When gaseous GeMeEt (name: ethyl(methyl)germanium) is calculated with B2GP-PLYP-D3(BJ)//ωB97X-D3(BJ) (remark: not checked against measurements), the vertical ionization potential is 8.09 eV, the adiabatic ionization energy (AIE) is 7.66 eV, the vertical electron affinity is 0.43 eV, the adiabatic electron affinity (AEA) is 0.55 eV and the vertical detachment energy of the anion is 0.58 eV.
When an isolated pair of neutral S and Pb atoms (lowest electronic state found, classical scattering by the repulsive part of the potential, S striking Pb at rest, by laboratory energy) is calculated with scalar-relativistic r2SCAN (remark: not checked against measurements), the elastic stopping cross section at 115 eV is 120 eV Å², the elastic stopping cross section at 346 eV is 222 eV Å², the elastic stopping cross section at 1155 eV is 398 eV Å² and the elastic stopping cross section at 3464 eV is 605 eV Å².
We ran ωB97M-V//r2SCAN+rVV10 on the reaction [C4H12NSi]* + Mo(CO)6 → [C4H12NSi]Mo(CO)5* + CO at a full inhibitor layer of bis(dimethylamino)dimethylsilane (bound by SiMe2(NMe2)2 + H* → SiC4H12N* + C2H7N; 1.8 per nm²) on amorphous Al2O3 surface bearing 7.2 OH groups per nm² (A = 1.11 nm² per cell) (remark: not checked against measurements; an unconfirmed saddle; one patch of a glass that a learned potential made; the slab has a lower form) and found that its transition-state energy referenced to the reactants at infinite separation is 1.34 eV and its activation energy from the adsorbed state is 1.92 eV.
We ran r2SCAN on tetragonal (P42/nmc) ZrO2 with Ti on 6.25% of the cation sites (clamped to the polar phase's (001) plane at 0% biaxial strain, in its own lowest orientation, one quasi-random Zr30Ti2O64 cell) (remark: the same calculation in r2SCAN+rVV10 missed its lab check) and found that its ΔE vs. polar Pca21 film is 20.7 meV per formula unit.